According to r2SCAN+rVV10, the reaction Si-CH3 + HCl → Si-Cl + CH4 of one molecule with one Si-CH3 bond in hydrogenated amorphous silicon carbonitride (a-SiCN:H, 39 at.% H, Si36N22C28H54 cell) (unreacted molecule beside one 1.87 Å bond chosen for a low-energy saddle point, where the attacked Si has 1 N and 3 C neighbours and the leaving C has 3 H and 1 Si, its other bonds lying at 111°, 111° and 112° to this one) (remark: the glass is a bond-switching model) has a Bader effective charge of the Si being attacked of 2.88 e, a Bader charge on the leaving C atom of -0.66 e, a q_Bader(Cl of the molecule) of -0.30 e and a Bader charge q(H) of the transferred atom of 0.30 e.